According to r²SCAN, Al3GaSb4 (P-43m, No. 215) has a G_VRH of 32.65 GPa, a Hill-averaged Young's modulus of 81.81 GPa, a C11 of 85.76 GPa, a C12 of 39.86 GPa, a C44 of 41.36 GPa and a Hill-averaged Poisson ratio of 0.253.

According to PET-OMat-S+D3(BJ) (machine-learned potential), Cu4CoSi2S7 (C2) (remark: not the ground state) has a G_VRH of 33.09 GPa, a Hill-averaged Young's modulus of 88.15 GPa, a Hill-averaged Poisson ratio of 0.332, a polycrystalline longitudinal elastic wave velocity v_l of 5.653 km/s, a S-wave velocity of the polycrystalline material of 2.835 km/s and a Debye temperature derived from elastic moduli of 367.4 K.

At the PET-OMat-S (machine-learned potential) level, CaPdAuGa2 (P4/nmm) shows a G_VRH of 15.69 GPa, a Hill-averaged Young's modulus of 43.90 GPa, a C11 of 81.23 GPa, a C12 of 58.00 GPa, a C13 of 75.60 GPa and a C33 of 104.8 GPa.

At the GGA-PBEsol level, Pb3S2Se (Immm, No. 71) shows a G_VRH of 31.50 GPa, a Hill-averaged Young's modulus of 79.95 GPa, a Hill-averaged Poisson ratio of 0.269, a polycrystalline longitudinal elastic wave velocity v_l of 3.540 km/s and a S-wave velocity of the polycrystalline material of 1.990 km/s.

At the PET-OMat-S (machine-learned potential) level, SrCoRuGe2 (I-4m2, No. 119) shows a G_VRH of 48.61 GPa, a Hill-averaged Young's modulus of 119.7 GPa, a C11 of 156.0 GPa, a C12 of 52.33 GPa, a C13 of 50.23 GPa and a C33 of 82.67 GPa.

According to SevenNet-l3i5 (machine-learned potential), W5Ag (Cmmm, No. 65) has a G_VRH of 80.07 GPa, a Hill-averaged Young's modulus of 217.4 GPa, a Hill-averaged Poisson ratio of 0.358, a polycrystalline longitudinal elastic wave velocity v_l of 4.572 km/s, a S-wave velocity of the polycrystalline material of 2.151 km/s and a Debye temperature derived from elastic moduli of 283.5 K.

At the r²SCAN+D3(BJ) level, SeS3 (P1) shows a G_VRH of 8.70 GPa, a Hill-averaged Young's modulus of 21.75 GPa, a mixing enthalpy (reference states: Se and S, both in space group C2/c) of 17.79 meV/atom and a Hill-averaged Poisson ratio of 0.250.

At the MACE-MPA-0 (machine-learned potential) level, CaNi4Ge6 (I-42m) shows a G_VRH of 35.59 GPa, a Hill-averaged Young's modulus of 95.46 GPa, a C11 of 161.7 GPa, a C12 of 54.39 GPa, a C13 of 73.88 GPa and a C33 of 177.4 GPa.